Simulation summary

reduced-density amorphous InGaZnO4 (ρ = 5.24 g cm⁻³), O atom (neighbours Ga at 1.83 Å (which has 4 O), Zn at 2.02 Å (4 O), In at 2.08 Å (5 O); 2.63 Å from the defect) at interstitial H (charge -1; as H on metal; nearest metals Ga at 1.5 Å, Ga at 2.8 Å, Zn at 3.0 Å, Ga at 3.1 Å and Zn at 3.7 Å); r2SCAN (remark: such values missed their lab check; a learned potential made the glass; usually not the lowest form at this charge); NQCC C_Q for ¹⁷O: 4.05 MHz; quadrupole asymmetry parameter η: 0.72
HCN adsorbed on Al/Rh-terminated RhAl(110); rev-vdW-DF2 (remark: this method missed its lab check on binding energies); Gibbs free energy change on adsorption (harmonic) at 200 °C and 10 Pa: -0.11 eV; Gibbs free energy change on adsorption (harmonic) at 300 °C and 10 Pa: 0.14 eV; Gibbs free energy change on adsorption (harmonic) at 400 °C and 10 Pa: 0.39 eV
5-layer stack of BN in Ab Bc Ab Ba Ab stacking, sites lettered from the bottom, anions in capitals; r2SCAN+rVV10 (remark: not checked against measurements); average electrostatic potential at the atoms of layer 5 relative to those of layer 4 (layers numbered from the bottom): -26.3 mV; transferred electron density Δn from layer 4 (lower) to layer 5 (upper): 0.18 ×10¹² cm⁻²
5-layer stack of WSe2 in AbA BcB AbA BcB CbC stacking, sites lettered from the bottom, anions in capitals; optB86b-vdW (remark: not checked against measurements); lattice constant (fixed at the monolayer value): 3.297 angstrom; interlayer binding energy Eb per interface: 24.98 meV Å⁻²; electrostatic potential of the top vacuum region relative to the bottom one: -50.8 mV; out-of-plane polarization P_2D (positive upward): -0.450 pC/m
monoclinic ZrO2 (P21/c) alloyed with Gd and Nb at 3.12% and 3.12% of the metal sites, respectively, stress-free, one quasi-random Zr30GdNbO64 cell; LDA (remark: not checked against measurements); minimum pseudocubic lattice parameter: 5.089 angstrom; pseudocubic lattice parameter bpc, with apc ≤ bpc ≤ cpc: 5.189 angstrom; longest cell edge in the pseudocubic setting: 5.239 angstrom
cubic Al3Sc in Pm-3m; PBEsol on rescaled r2SCAN geometries (remark: not checked against measurements); ballistic conductance per cross-sectional area of the bulk crystal for [110] transport at 300 K: 0.576 ×10¹⁵ S/m²
gas-phase dissociative ionization e⁻ + BMe2Cl → BMe2 + Cl⁺ + 2 e⁻; PBE0-D3(BJ)//ωB97X-D3(BJ) (remark: not checked against measurements); minimum energy thermochemically required for the reaction at 0 K: 18.25 eV
gaseous InCl(NMe2)2, name: chlorobis(dimethylamido)indium; ωB97M-V//ωB97X-D3(BJ); contribution of indium 5p atomic orbitals to the molecular orbital holding the excess electron in the relaxed anion: 31 %; contribution of indium 5s atomic orbitals to the molecular orbital holding the excess electron in the relaxed anion: 29 %; contribution of nitrogen 2p atomic orbitals to the molecular orbital holding the excess electron in the relaxed anion: 19 %; contribution of chlorine 3p atomic orbitals to the molecular orbital holding the excess electron in the relaxed anion: 7 %; proportion of the added electron's orbital lying outside the occupied shells of the free atoms at the optimized anion geometry: 6 %; root-mean-square orbital radius r_rms of the excess electron (relaxed anion): 2.2 angstrom
transition state in the aqueous cleavage of the Ge-H bond of Ge(GeH3)2(SiH3)-H (a cluster model of SiGe) by F⁻, 3 further explicit waters, etchant at 1 mol/L, direct path with no adduct; at this point: Ge-F forms, Ge-H breaks and H transfer; B3LYP-D4/C-PCM; interatomic distance r(Ge-H) for the bond to the departing group: 2.137 angstrom; modulus of the imaginary frequency ωi: 469 cm^-1; Ge-F distance (forming bond): 1.905 angstrom; ∠(incoming group···central atom–leaving group): 175 °
amorphous Ga-Zn oxide (Ga:Zn = 2:1), Zn atom (neighbours O at 1.89, 1.91, 2.05 and 2.05 Å; nearest metal Ga at 2.80 Å; 3.63 Å from the defect) at an O vacancy (charge +2; the missing O was bonded to 2 Ga and 2 Zn; nearest metals Ga at 1.8 Å, Zn at 2.3 Å, Zn at 2.6 Å, Ga at 2.6 Å and Zn at 3.0 Å); HSE06 on r2SCAN geometries (remark: such values missed their lab check; a learned potential made the glass; includes a lasting rearrangement of the glass); ⁶⁷Zn C_Q: -27.0 MHz; quadrupole asymmetry parameter η: 0.68
bixbyite-phase In2O3(111) after hydroxylation, with 3.4 OH/nm² in bridging positions, Cl atom (in ClMoO2; bonded to Mo) of the adsorbed product of the step O-H* + MoO2Cl2 → O-MoO2Cl* + HCl, coverage 0.56 per nm²; HSE06 ΔSCF on r2SCAN+rVV10 geometries (remark: not checked against measurements; the product may have lower forms); Cl 2p3/2 BE shift (reference: Cl attached to Mo in MoO2Cl2 vapor): -1.76 eV
surface of amorphous HfO2, initially clean, with HF adsorbed at an areal density of 15.1 nm⁻², removal of one surface atom as H2O(g), 1.20 nm² cell; r2SCAN+rVV10 (remark: not checked against measurements; a rebuilt layer, which a real surface needn't reach; an upper bound; one patch of a glass that a learned potential made); removal energy of the most easily removed site found, with surface species providing any ligands: 0.90 eV
gaseous Co(PF3)2, name: bis(trifluorophosphine)cobalt; ωB97M-V//ωB97X-D3(BJ) (remark: not checked against measurements; the double hybrid and the other functionals disagree); VIE: 7.39 eV; adiabatic ionization energy: 6.48 eV
vacuum-separated ZrO2 (111) slab containing 5 cation planes and constructed from the non-centrosymmetric orthorhombic structure (space group Pca2_1), polar axis c, at +3% biaxial strain, bare; r2SCAN+rVV10 (remark: not checked against measurements); average metal–oxygen bond distance for O bonded to 2 cations at the negatively poled surface: 2.03 angstrom; average partial charge (Bader) of O with cation coordination number 2 at the negative polar surface: -1.28 e; average metal–oxygen bond distance for O bonded to 3 cations at the negatively poled surface: 2.20 angstrom; average partial charge (Bader) of O with cation coordination number 3 at the negative polar surface: -1.35 e; average metal–oxygen bond distance for O bonded to 4 cations at the negatively poled surface: 2.23 angstrom; average partial charge (Bader) of O with cation coordination number 4 at the negative polar surface: -1.33 e
hexagonal HfRhGe in P-62m, r2SCAN structure; r2SCAN with spin–orbit coupling + Boltzmann transport with a constant mean free path (remark: not checked against measurements); three-axis average of the transverse orbital MR at a field-mean free path product of 100 T nm: 1.4 %; three-axis average of the transverse orbital MR at a field-mean free path product of 1000 T nm: 51 %; ordinary (orbital) longitudinal magnetoresistance averaged over three axes at a field–mean-free-path product of 100 T nm: 0.67 %; ordinary (orbital) longitudinal magnetoresistance averaged over three axes at a field–mean-free-path product of 1000 T nm: 17 %
hexagonal La2O3, C_O center, charge -1, spin 1/2, on the O site with 6 La at a mean 2.73 Å, about D3d symmetry, nucleus: C with 6 La at 2.73 to 2.74 Å, part of the defect and with the most spin; HSE06; carbon-13 contact hyperfine coupling: 16.5 MHz; b(¹³C) (where A∥ = a + 2b): 55.4 MHz; N↑ − N↓ in the atom's Voronoi cell: 0.798 electrons; integrated s spin density inside the atomic PAW sphere: 0.014 electrons; local p-channel spin population (PAW-sphere projection): 0.334 electrons
HCHO on the Ru(0001) surface covered by one monolayer of H occupying fcc threefold hollows, coverage 0.99 per nm², intact; r2SCAN+rVV10 (remark: at best metastable, as a reacted form is lower in r2SCAN+rVV10); sum of the net atomic Bader charges over the adsorbate: 0.00 e; ΔΦ: -0.47 eV
dissociation step *SiClN(CH3)2 → *N(CH3)2 + *SiCl on the (111) facet of NiSi terminated by both Ni and Si; harmonic transition-state theory on r2SCAN+rVV10//rev-vdW-DF2 (remark: the same calculation in rev-vdW-DF2 missed its lab check on barriers; the surface itself rearranges; the saddle has no imaginary mode on a rigid slab; the barrier may be too low, as DFT didn't follow the whole path); log10 of the rate constant of the forward reaction in s⁻¹ at 200 °C: 8.3; log10 of the rate constant of the forward reaction in s⁻¹ at 300 °C: 9.2; log10 of the rate constant of the forward reaction in s⁻¹ at 400 °C: 9.7
tetragonal Nb3Be2 in P4/mbm; PBEsol (remark: not checked against measurements); e-ph coupling constant: 0.723; transport e-ph coupling strength in the a direction, λtr,a: 0.736; c-axis transport electron–phonon coupling constant: 0.749; ωln (log-averaged phonon frequency): 19.1 meV
the gas-phase reaction As(NHtBu)3 → As(NHtBu)2 + NHtBu; a collision-limit estimate on ωB97M-V//PBE0-D3(BJ) (remark: not checked against measurements); upper limit of log10 k∞ (k∞ in s⁻¹) at 200 °C: -8.3; upper limit of log10 k∞ (k∞ in s⁻¹) at 300 °C: -3.1; upper limit of log10 k∞ (k∞ in s⁻¹) at 400 °C: 0.6
CNC(CH3)NC* → CNC(CH2)NC* + H* on Co(0001); r2SCAN+rVV10//rev-vdW-DF2 (remark: not checked against measurements); energy change of the surface reaction, each species adsorbed on its own: 0.60 eV
amorphous Al2O3 with 7.2 OH per nm², N atom (bonded to 2 C and Si, and to Al of the surface) of intact adsorbed SiMe3(NMe2), coverage 0.90 per nm²; r2SCAN ΔSCF on r2SCAN+rVV10 geometries (remark: not checked against measurements; one small patch, and a learned potential made the glass; the surface is metastable, as it has a lower form); ΔEB(N 1s) relative to N bound to one Si and 2 C in gaseous (CH3)3SiN(CH3)2: 1.17 eV; N 1s BE shift (initial-state only, vs. N bound to 2 C and Si in TMSDMA gas): 2.26 eV; N 1s final-state shift relative to N bonded to 2 C and Si in gas-phase DMATMS: -1.09 eV
atomic carbon on the Si-terminated (011) face of RhSi with the MnP structure (lattice axes b < a < c), 1.58 nm² cell; rev-vdW-DF2 (remark: not checked against measurements; the surface itself rearranges; lies above a mixture of thinner and denser layers in rev-vdW-DF2); average formation energy per adsorbate at a coverage of 5.1 nm⁻², relative to gas-phase CH4 and H2: 2.98 eV; average formation energy per adsorbate at a coverage of 7.6 nm⁻², relative to gas-phase CH4 and H2: 3.00 eV
reaction Ni(acac)* + H* → Ni* + Hacac* on Al/Ni-terminated NiAl(110), Hacac: acetylacetone (enol), acac: acetylacetonate; harmonic transition-state theory on RPBE//rev-vdW-DF2 (remark: the saddle is only one stage's, and another may be higher; DFT didn't follow the whole path); log10 of the forward rate constant in s⁻¹ at 200 °C, per site at unit coverages: -9.9; log10 of the forward rate constant in s⁻¹ at 300 °C, per site at unit coverages: -6.3; log10 of the forward rate constant in s⁻¹ at 400 °C, per site at unit coverages: -3.7; log10 of the reverse rate constant in s⁻¹ at 300 °C, per site at unit coverages: 13.1
freestanding rutile-type GeO2 (P42/mnm) nanosheet with (101) faces and a thickness of 5 cation layers, bare; r2SCAN on r2SCAN+rVV10 geometries (remark: not checked against measurements); surface energy γ (mean of both faces): 1.79 J m⁻²; energy above the bulk P42/mnm rutile phase: 519.1 meV per cation; magnitude of the vacuum-level step across the film: 0.00 eV
gas-phase dissociative electron attachment e⁻ + AcOnBu → CH3CH2CH2CH2OCO + CH3⁻, parent molecule: butyl acetate; ωB97M-V//ωB97X-D3(BJ) (remark: not checked against measurements); minimum energy thermochemically required for the reaction at 0 K: 3.99 eV
a-SiO2 with a surface OH coverage of 4.1 per nm², tetrakis(dimethylamido)zirconium adsorbed on a full inhibitor layer of (dimethylamino)trimethylsilane (bound by SiMe3(NMe2) + H* → SiC3H9* + C2H7N; 2.8 per nm²), less one molecule per cell,, 1.45 nm² cell; transition-state theory on HSE06-D3(BJ)//r2SCAN+rVV10 (remark: not checked against measurements; one patch of a glass that a learned potential made; the slab has a lower form; with estimated vibrations); Arrhenius E_des for intact molecular desorption at 250 °C: 0.73 eV; 150 °C rate constant for desorption as the intact molecule, as log10(k/s⁻¹): 10.2; 250 °C rate constant for desorption as the intact molecule, as log10(k/s⁻¹): 11.9; 350 °C rate constant for desorption as the intact molecule, as log10(k/s⁻¹): 13.1
H2O2/Ni(111) adsorption system; optB88-vdW//rev-vdW-DF2 (remark: the same calculation in rev-vdW-DF2 missed its lab check on binding energies); Gibbs free energy change on adsorption (harmonic) at 200 °C and 10 Pa: 0.50 eV; Gibbs free energy change on adsorption (harmonic) at 300 °C and 10 Pa: 0.72 eV; Gibbs free energy change on adsorption (harmonic) at 400 °C and 10 Pa: 0.93 eV
gaseous SnH2I, name: dihydridoiodotin; ωB97M-V without VV10//ωB97X-D3(BJ); permanent dipole moment (PDM): 1.81 D
wurtzite AlN with In on 25% of the cation sites, with the dopants confined to every second basal plane, stress-free, Al36In12N48 cell, uniform polarization reversal through the layered hexagonal structure; HSE06 on r2SCAN+rVV10 geometries; theoretical energy gap (at the transition state): 3.10 eV
clean 2×1-reconstructed Si(001) surface, band of the scissor of SiH2 bonded to two Ge (one mode per cell) at the reacting site after the step SiH2(g) → SiH2* (at the two atoms of one dimer (bare Ge and bare Ge)), 2.4 nm² cell; PBEsol (remark: not checked against measurements; the product may have lower forms); infrared band strength per cell for out-of-plane polarisation: 56 km/mol
monoclinic YAl3N4 in Cm, W_Y center, an ordered alloy, with the pure elements as reservoirs; HSE06 (remark: a hybrid suits this metal reservoir poorly; not checked against measurements); defect formation energy at mid-gap: 2.29 eV; favoured charge state with the Fermi energy at the middle of the band gap: 2 e; ΔEf(q = +3) with the Fermi energy at the VBM: -3.08 eV; ΔEf(q = +2) with the Fermi energy at the VBM: -1.45 eV; ΔEf(q = +1) with the Fermi energy at the VBM: 0.81 eV; ΔEf(q = 0) with the Fermi energy at the VBM: 3.75 eV